Calculated properties

MgO (Fm-3m), F on O's site next to N on O's site, charge +1, spin 1/2, about C2 symmetry, nucleus: Mg with 5 O at 2.05 to 2.11 Å and 1 N at 2.17 Å, 2.17 Å from the atom with the most spin, mean of 2 alike by HSE06 (remark: the isotropic part lacks core polarization) => isotropic part of the ²⁵Mg hyperfine tensor -4.48 MHz, anisotropic ²⁵Mg hyperfine coupling constant b (A∥ = a + 2b) -1.78 MHz
alpha-Al2O3 (R-3c), Mg on Al's site next to Mg on Al's site, charge +1, spin 3/2, about C1 symmetry, nucleus: Mg with 6 O at 1.94 to 2.18 Å, part of the defect, 1.99 Å from the atom with the most spin by PBEsol on HSE06 geometries (remark: the ground state is unsure; the isotropic part lacks core polarization) => isotropic part of the ²⁵Mg hyperfine tensor 1.55 MHz, anisotropic ²⁵Mg hyperfine coupling constant b (A∥ = a + 2b) -0.18 MHz
β-Si₃N₄, complex of a silicon-on-nitrogen antisite and a magnesium-on-silicon substitution (Si_N–Mg_Si), charge 0, spin 1/2, on the N site with 3 Si at a mean 1.73 Å, about Cs symmetry, nucleus: Mg with 3 N at 2.12 to 2.18 Å and 1 Si at 2.45 Å, part of the defect, 2.53 Å from the atom with the most spin by PBEsol on HSE06 geometries (remark: the isotropic part lacks core polarization) => isotropic part of the ²⁵Mg hyperfine tensor 1.32 MHz, anisotropic ²⁵Mg hyperfine coupling constant b (A∥ = a + 2b) -3.21 MHz